chalcopyrite CdSiAs2 was studied in r2SCAN+rVV10, where its lattice thermal conductivity along the a axis at 300 K from the Boltzmann transport equation with r2SCAN equals 7.86 W/mK, its lattice thermal conductivity along the b axis at 300 K (BTE, r2SCAN) equals 7.86 W/mK, its c-axis lattice thermal conductivity at 300 K from the Boltzmann transport equation with r2SCAN equals 6.92 W/mK, its phonon MFP at 50% of cumulative κL at 300 K from the Boltzmann transport equation with r2SCAN equals 208.7 nm, its mean κ_lat at 300 K with no phonon–isotope scattering (r2SCAN phonon BTE) equals 7.66 W/mK and its proportion of heat-carrying phonon scattering due to four-phonon interactions in an r2SCAN BTE calculation at 300 K equals 14.5 %.

trigonal TiVGeC in P-3m1, no. 164 was studied in r2SCAN, for the best-conducting or the mean polarisation (remark: above a zero of ε1 at 1.57 eV that is too damped to count), where its first plasmon energy Ep (best-conducting or mean polarisation) equals 20.98 eV.

Within r2SCAN+rVV10, orthorhombic Sc2SeS2 in Fddd, no. 70 is found to have an E_form of -2.13 eV atom⁻¹.

Within r2SCAN+rVV10, the (310) facet of V-phase Sc2AlSi2 is found to have a surface energy γ of 1.51 J/m2.

orthorhombic CaPb3Se4 in Cmmm, no. 65 was studied in HSE, where its calculated band gap equals 0.96 eV.

Within r²SCAN, monoclinic BiP5 in P21/m, no. 11 is found to have a K0 of 47 GPa.

tetragonal NiIr3Si2 in P-4m2, no. 115 was studied in r²SCAN, where its G-modulus equals 80 GPa and its Young's modulus equals 217 GPa.

Within HSE, orthorhombic Sr2Ti3O8 in Cmmm, no. 65 is found to have a calculated band gap of 3.04 eV.